Within r2SCAN meta-GGA, AgAl2O4 (space group P2/m) is found to have a ρ of 4.81 g/cc and an E_coh of 5.39 eV/atom.